{"compound": "Au₂In₅Sc₄", "space_group": "P2/m", "method": "r²SCAN", "elastic stiffness constant C44 [GPa]": 56.7, "elastic stiffness constant C55 [GPa]": 33.6, "elastic stiffness constant C66 [GPa]": 58.2, "elastic stiffness constant C15 [GPa]": -17.5, "elastic stiffness constant C25 [GPa]": -1.0, "elastic stiffness constant C35 [GPa]": 6.9}
{"compound": "MnRu₂Y₂", "space_group": "Immm", "method": "r²SCAN", "elastic stiffness constant C44 [GPa]": 28.0, "elastic stiffness constant C55 [GPa]": 43.8, "elastic stiffness constant C66 [GPa]": 40.6}
{"compound": "LiMnP3O9", "space_group": "P212121", "method": "r2SCAN+U", "elastic stiffness constant C44 [GPa]": 23.4, "elastic stiffness constant C55 [GPa]": 39.9, "elastic stiffness constant C66 [GPa]": 49.9}
{"compound": "CdHg₂S₃", "space_group": "Cc", "method": "r2SCAN+rVV10", "elastic stiffness constant C11 [GPa]": 86.3, "elastic stiffness constant C12 [GPa]": 52.5, "elastic stiffness constant C13 [GPa]": 47.8, "elastic stiffness constant C22 [GPa]": 86.4, "elastic stiffness constant C23 [GPa]": 48.0, "elastic stiffness constant C33 [GPa]": 91.7}
{"compound": "F₁₂FeSb₂", "space_group": "P1̄", "method": "r2SCAN+U+rVV10", "elastic stiffness constant C24 [GPa]": -2.8, "elastic stiffness constant C25 [GPa]": 0.7, "elastic stiffness constant C26 [GPa]": -3.4, "elastic stiffness constant C34 [GPa]": 0.2, "elastic stiffness constant C35 [GPa]": -2.0, "elastic stiffness constant C36 [GPa]": 0.9}
{"compound": "Cu₈LaNi₄", "space_group": "I4/mmm", "method": "r²SCAN", "elastic stiffness constant C11 [GPa]": 254, "elastic stiffness constant C12 [GPa]": 60.6, "elastic stiffness constant C13 [GPa]": 108, "elastic stiffness constant C33 [GPa]": 235, "elastic stiffness constant C44 [GPa]": 42.4, "elastic stiffness constant C66 [GPa]": 27.0}
{"compound": "FeLaO₆SnSr", "space_group": "Pc", "method": "r2SCAN+U", "elastic stiffness constant C11 [GPa]": 283, "elastic stiffness constant C12 [GPa]": 115, "elastic stiffness constant C13 [GPa]": 130, "elastic stiffness constant C22 [GPa]": 255, "elastic stiffness constant C23 [GPa]": 108, "elastic stiffness constant C33 [GPa]": 268}
{"compound": "Cd₂Cs₂STe₂", "space_group": "C2/m", "method": "r2SCAN+rVV10", "elastic stiffness constant C46 [GPa]": 1.1}
{"compound": "(C₂H₆OS)(CH₂Cl₂)", "space_group": "P1̄", "method": "r2SCAN+rVV10", "elastic stiffness constant C45 [GPa]": 0.9, "elastic stiffness constant C46 [GPa]": -1.0, "elastic stiffness constant C56 [GPa]": 0.2}
{"compound": "Pt₅Rh₄Zn", "space_group": "P4/mmm", "method": "r²SCAN", "elastic stiffness constant C11 [GPa]": 404, "elastic stiffness constant C12 [GPa]": 156, "elastic stiffness constant C13 [GPa]": 199, "elastic stiffness constant C33 [GPa]": 331, "elastic stiffness constant C44 [GPa]": 116, "elastic stiffness constant C66 [GPa]": 85.4}
{"compound": "AlGaMgSe₃Te", "space_group": "P1", "method": "r2SCAN+rVV10", "elastic stiffness constant C45 [GPa]": -0.7, "elastic stiffness constant C46 [GPa]": -0.8, "elastic stiffness constant C56 [GPa]": 1.2}
{"compound": "Nb₂Pt₃Ta", "space_group": "Pmma", "method": "r²SCAN", "elastic stiffness constant C44 [GPa]": 93.9, "elastic stiffness constant C55 [GPa]": 134, "elastic stiffness constant C66 [GPa]": 93.8}
{"compound": "Sr₅Zn₃", "space_group": "I4/mcm", "method": "r²SCAN", "elastic stiffness constant C11 [GPa]": 35.9, "elastic stiffness constant C12 [GPa]": 12.2, "elastic stiffness constant C13 [GPa]": 16.6, "elastic stiffness constant C33 [GPa]": 33.2, "elastic stiffness constant C44 [GPa]": 13.3, "elastic stiffness constant C66 [GPa]": 11.4}
{"compound": "BiPSr₂Zn", "space_group": "P2₁/m", "method": "r2SCAN+rVV10", "elastic stiffness constant C11 [GPa]": 55.8, "elastic stiffness constant C12 [GPa]": 20.5, "elastic stiffness constant C13 [GPa]": 22.0, "elastic stiffness constant C22 [GPa]": 95.7, "elastic stiffness constant C23 [GPa]": 21.5, "elastic stiffness constant C33 [GPa]": 58.1}
{"compound": "Pd2Pt2In", "space_group": "C2/c", "method": "r²SCAN", "elastic stiffness constant C44 [GPa]": 54.2, "elastic stiffness constant C55 [GPa]": 47.1, "elastic stiffness constant C66 [GPa]": 27.9, "elastic stiffness constant C15 [GPa]": -10.9, "elastic stiffness constant C25 [GPa]": 5.9, "elastic stiffness constant C35 [GPa]": 16.8}
{"compound": "S₃SnTl₂", "space_group": "C2/m", "method": "r2SCAN+rVV10", "elastic stiffness constant C11 [GPa]": 38.5, "elastic stiffness constant C12 [GPa]": 24.4, "elastic stiffness constant C13 [GPa]": 16.9, "elastic stiffness constant C22 [GPa]": 71.5, "elastic stiffness constant C23 [GPa]": 14.7, "elastic stiffness constant C33 [GPa]": 52.9}